First-principles data

Sn5GeSi10 (P2), +1% biaxial strain in the (100) plane by GFN1-xTB (tight binding) → average volume per atom 24.6 Å3/atom